First-principles data

crystal	case	theory	remark	ΔE_elec of reaction [eV]	ΔrG at 200 °C, pi = 1 bar for every gas [eV]	ΔrG at 300 °C, pi = 1 bar for every gas [eV]	ΔrG at 400 °C, pi = 1 bar for every gas [eV]
the reaction Ru(acac)2(CO)2(g) + 2 SiH(CH3)3(g) → Ru(s) + 2 SiH3OC(CH3)(CHC(CH3)(O))(g) + 7/2 C2H4(g) + CO2(g)	acac: acetylacetonate	rev-vdW-DF2	this method missed its lab check, putting depositions too far uphill	4.74	1.98	1.48	0.99
reaction 1/2 [IrCl3]2(g) + 1/2 (CH3)2NNH2(g) → Ir(s) + HCN(g) + 3 HCl(g)	-	rev-vdW-DF2	this method missed its lab check, putting depositions too far uphill	-0.39	-2.78	-3.20	-3.62
the reaction MoBr4(g) + 2 CH3OH(g) → Mo(s) + 2 HCHO(g) + 4 HBr(g)	-	rev-vdW-DF2	this method missed its lab check, putting depositions too far uphill	3.15	0.78	0.41	0.04
reaction Ni(iPr-dad)2(g) + 2 SiH3N(CH3)2(g) → NiSi2(s) + 4 CH3C(CH2)NH2(g) + 2 CH3NCH2(g) + 2 C2H4(g) + 2 H2(g)	iPr-dad: 1,4-diisopropyl-1,4-diazabutadiene	optB88-vdW//rev-vdW-DF2	this method missed its lab check, putting depositions too far uphill	3.92	-1.89	-3.01	-4.14
reaction Rh(EtCp)(chd)(g) + 13 (CH3)2NNH2(g) → Rh(s) + 13 CH3NCH2(g) + 13 HCN(g) + 43/2 H2(g)	chd: 1,3-cyclohexadiene	RPBE//rev-vdW-DF2	this method missed its lab check, putting depositions too far uphill	18.44	-11.26	-16.14	-21.09
reaction MoO2Br2(g) + 5 SiH2I2(g) → MoSi2(s) + SiBr2(g) + 2 SiO(g) + 5 H2(g) + 5 I2(g)	-	rev-vdW-DF2	this method missed its lab check, putting depositions too far uphill	7.98	3.84	3.05	2.26